formula, system, functional, zero-point energy [eV]
gaseous CCl2, name: dichloromethylene, ωB97X-D3(BJ), 0.119